The (100) facet of LiC in Immm (7.3-Å-thick slab) was studied in DFT (LDA), where its conduction band minimum below the vacuum level equals 2.89 eV.
The (110) surface of TaNbTc2 in Fm-3m (4.5 Å film) was studied in DFT-PBE, where its mean nearest-neighbour (NN) spacing equals 2.580 angstrom, its film thickness measured between the outermost atomic centers equals 2.130 angstrom and its shortest nearest-neighbor distance equals 2.578 angstrom.
In the lab, CdSe (F-43m) shows a band gap of 1.7 eV (zincblende, 300 K). Within WC, sphalerite-type CdSe is found to have a theoretical band-gap energy of 0.33 eV.
Within DFT-PBE, ordered AlP0.5As0.5 in R3m (remark: doubtful: it includes the strain energy of another functional's geometry) is found to have a ΔHf of -0.55 eV atom⁻¹.
Within HSE06@PBE, the (010) facet of beta-Ga2Se3 (17.5-Å-thick slab) is found to have a conduction band minimum below the vacuum level of 3.76 eV.
A silicon atom occupying an arsenic lattice site (site 2 of 4) in Al5GaAs6 in Pmm2 (substituted fraction x = 1/12) was studied in revPBE+D3(BJ), where its theoretical maximum bandgap in the neighbourhood of the Fermi energy equals 1.009 eV and its theoretical HOMO-LUMO energy gap ΔEHL equals 0.000 eV.
C substituting for N in YN in P63/mmc (1 in 24) was studied in AM05 (remark: doubtful: the moment doesn't fit the electron count, so bands are partly filled on this k-mesh), where its total spin magnetic moment of the cell equals 0.750 μB and its maximum spin magnetic moment on a single atom equals 0.493 μB.
Within r2SCAN+rVV10, a two-dimensional (2D) nanosheet of MnOF in Pnma (2 monolayers) is found to have a mean density of states in a window of roughly ±0.2 eV centred on EF of 0.165 states/eV per atom, a spin polarisation of the electronic states near the Fermi level of 100 % and a maximum spin magnetic moment on a single atom of 3.804 μB.
A neutral vacancy on the oxygen sublattice (next to 3 Sn) in Sn3Mg2O8 in P63mc (periodic cell with 26 atoms) was studied in HSE06@PBE, where its theoretical maximum bandgap in the neighbourhood of the Fermi energy equals 2.149 eV and its theoretical HOMO-LUMO energy gap ΔEHL equals 2.149 eV.
O substituting for N in Li4NH in C2/c (1 in 4) was studied in SevenNet-0 (machine-learned potential), where its ΔE_sub equals -3.70 eV.
Within DFT-PBEsol, PtAu2Ga3 in C2 is found to have a ΔHf of -0.30 eV atom⁻¹.
Within DFT-PBEsol, the (11-20) facet of ScKO2 in R-3m (4.8-Å-thick slab) (remark: doubtful: it includes the strain energy of another functional's geometry) is found to have a surface energy per unit area of 1.33 J/m^2.
A phosphorus atom occupying a carbon lattice site in WNb4CN4 in P3m1 (substituted fraction x = 1/4) was studied in DFT-r2SCAN, where its mean density of states in a window of roughly ±0.4 eV centred on EF equals 0.186 states/eV per atom.
Within DFT-PBE, the (10-10) facet of Sn2NiAg in P-3m1 (3.6-Å-thick slab) (remark: doubtful: the k-mesh, or the interpolation on it, may be too coarse) is found to have a mean density of states in a window of roughly ±0.2 eV centred on EF of 0.673 states/eV per atom.
Within HSE06@PBE, a sheet of SnSeS is found to have a theoretical band-gap energy of 1.82 eV.
Within DFT-r2SCAN, AlGa3SbAs3 in R3m is found to have a ΔHf of -0.40 eV atom⁻¹.